DFT results

barium gallium selenide (BaGa$_{2}$Se$_{4}$) in Cccm
functional: vdW-DF-cx
theoretical band gap E$_{g}$: 1.87 eV